First-principles data

| formula | system | theory | remark | result |
|---|---|---|---|---|
| non-crystalline Ga2O3 | Ga atom (bonded to 4 O; 3.98 Å from the defect) at interstitial H (charge -1; as H on metal; nearest metals Ga at 1.6 Å, Ga at 2.1 Å, Ga at 2.8 Å, Ga at 2.8 Å and Ga at 3.5 Å) | LAK on r2SCAN geometries | such values missed their lab check; a learned potential made the glass; usually not the lowest form at this charge | ⁷¹Ga quadrupolar coupling constant C_Q 11.5 MHz |
| amorphous Ga-Zn oxide (Ga:Zn = 1:1) | Ga atom (bonded to 4 O; 3.49 Å from the defect) at interstitial H (charge -1; as H on metal; nearest metals Zn at 1.6 Å, Ga at 2.6 Å, Zn at 2.6 Å, Zn at 3.0 Å and Ga at 3.1 Å) | r2SCAN | such values missed their lab check; a learned potential made the glass; usually not the lowest form at this charge | ⁷¹Ga quadrupolar coupling constant C_Q -16.3 MHz; quadrupolar asymmetry 0.42 |
| In-Ga-Zn oxide (amorphous, 4:2:3 metal atomic ratio) | Ga atom (bonded to 4 O; to 5 O without the defect; 2.50 Å from the defect) at an O vacancy (charge +2; the missing O was bonded to 2 In, 1 Ga and 1 Zn; nearest metals Zn at 2.0 Å, In at 2.3 Å, In at 2.4 Å, Ga at 2.5 Å and Ga at 2.7 Å) | HSE06 on r2SCAN geometries | such values missed their lab check; a learned potential made the glass | ⁷¹Ga quadrupolar coupling constant C_Q 36.5 MHz |
| amorphous InGaO_x (In/Ga = 1/2) | Ga atom (bonded to 4 O and 1 H; to 5 O without the defect; 1.91 Å from the defect) at an O vacancy holding two H (charge 0; as two H on metals; the missing O was bonded to 4 Ga; nearest metals Ga at 1.6 Å, Ga at 2.1 Å, Ga at 2.3 Å, Ga at 2.3 Å and Ga at 3.2 Å) | LAK on r2SCAN geometries | such values missed their lab check; a learned potential made the glass | ⁷¹Ga quadrupolar coupling constant C_Q 15.8 MHz |
| In-Ga-Zn oxide (amorphous, 1:4:1 metal atomic ratio) | Ga atom (bonded to 4 O at 1.84 to 1.88 Å), defect-free, melt-quenched sample 1 | r2SCAN with semicore states | such values missed their lab check; a learned potential made the glass | ⁷¹Ga quadrupolar coupling constant C_Q 9.0 MHz |
| amorphous InGaZnO4 | Ga atom (bonded to 5 O; 3.83 Å from the defect) at an O vacancy (charge +2; the missing O was bonded to 1 Ga and 2 Zn; nearest metals Zn at 2.6 Å, Zn at 2.8 Å, Zn at 2.9 Å, Ga at 2.9 Å and Ga at 3.5 Å) | LAK on r2SCAN geometries | such values missed their lab check; a learned potential made the glass | ⁷¹Ga quadrupolar coupling constant C_Q 19.4 MHz |
| amorphous InGaO_x (In/Ga = 1/5) | Ga atom (bonded to 4 O; 3.29 Å from the defect) at interstitial H (charge -1; as H on metal; nearest metals Ga at 1.6 Å, Ga at 2.6 Å, Ga at 3.1 Å, Ga at 3.2 Å and Ga at 3.3 Å) | r2SCAN | such values missed their lab check; a learned potential made the glass; usually not the lowest form at this charge | ⁷¹Ga quadrupolar coupling constant C_Q -18.3 MHz; quadrupolar asymmetry 0.67 |
| In-Ga-Zn oxide (amorphous, 1:2:1 metal atomic ratio) | Ga atom (bonded to 4 O at 1.82 to 1.87 Å) (the higher in coupling of 2 such), defect-free, melt-quenched sample 4 | HSE06 on r2SCAN geometries | such values missed their lab check; a learned potential made the glass | ⁷¹Ga quadrupolar coupling constant C_Q 12.1 MHz |
| In-Ga-Zn oxide (amorphous, 2:3:1 metal atomic ratio) | Ga atom (bonded to 4 O; 3.03 Å from the defect) at interstitial H (charge +1; as a hydroxyl; nearest metals Ga at 2.6 Å, In at 2.6 Å, Ga at 2.7 Å, In at 2.8 Å and In at 3.0 Å) | HSE06 on r2SCAN geometries | such values missed their lab check; a learned potential made the glass | ⁷¹Ga quadrupolar coupling constant C_Q 12.7 MHz |
| amorphous GaZnO_x (Ga/Zn = 2/1) | Ga atom (bonded to 4 O at 1.80 to 1.87 Å), defect-free, melt-quenched sample 2 | r2SCAN | such values missed their lab check; a learned potential made the glass | ⁷¹Ga quadrupolar coupling constant C_Q -14.9 MHz; quadrupolar asymmetry 0.16 |
| In-Ga-Zn oxide (amorphous, 2:1:1 metal atomic ratio) | Ga atom (bonded to 5 O; 2.62 Å from the defect) at an O vacancy holding two H (charge +2; as one H on metal and a hydroxyl; the missing O was bonded to 2 Ga and 1 Zn; nearest metals Ga at 1.8 Å, Ga at 1.9 Å, Zn at 2.1 Å, Ga at 2.5 Å and Ga at 3.7 Å) | HSE06 on r2SCAN geometries | such values missed their lab check; a learned potential made the glass | ⁷¹Ga quadrupolar coupling constant C_Q 6.7 MHz |
| In-Ga-Zn oxide (amorphous, 3:1:2 metal atomic ratio) | Ga atom (bonded to 4 O; 3.08 Å from the defect) at interstitial H (charge +1; as a hydroxyl; nearest metals In at 2.6 Å, In at 2.7 Å, Ga at 2.9 Å, In at 3.0 Å and Ga at 3.1 Å) | r2SCAN | such values missed their lab check; a learned potential made the glass | ⁷¹Ga quadrupolar coupling constant C_Q -19.8 MHz; quadrupolar asymmetry 0.23 |
| In-Ga-Zn oxide (amorphous, 1:3:2 metal atomic ratio) | Ga atom (bonded to 4 O at 1.81 to 1.93 Å), defect-free, melt-quenched sample 4 | HSE06 on r2SCAN geometries | such values missed their lab check; a learned potential made the glass; the sign means little, as η is near 1 | ⁷¹Ga quadrupolar coupling constant C_Q 17.2 MHz |
| In-Ga-Zn oxide (amorphous, 1:3:6 metal atomic ratio) | Ga atom (bonded to 4 O; 3.75 Å from the defect) at interstitial H (charge +1; as a hydroxyl; nearest metals Ga at 2.4 Å, Zn at 2.4 Å, Ga at 2.6 Å, In at 2.9 Å and Ga at 3.1 Å) | LAK on r2SCAN geometries | such values missed their lab check; a learned potential made the glass | ⁷¹Ga quadrupolar coupling constant C_Q -24.1 MHz |
| In-Ga-Zn oxide (amorphous, 2:2:1 metal atomic ratio) | Ga atom (bonded to 5 O; 3.54 Å from the defect) at interstitial H (charge -1; as H on metal; nearest metals In at 2.0 Å, Ga at 2.1 Å, In at 2.2 Å, Ga at 2.6 Å and Ga at 3.0 Å) | r2SCAN | such values missed their lab check; a learned potential made the glass; usually not the lowest form at this charge | ⁷¹Ga quadrupolar coupling constant C_Q -10.6 MHz; quadrupolar asymmetry 0.45 |